Computed values

[GAM] In4Bi3Sb in P-43m: mixing energy relative to InSb and InBi in the F-43m structure = 5.741 meV atom⁻¹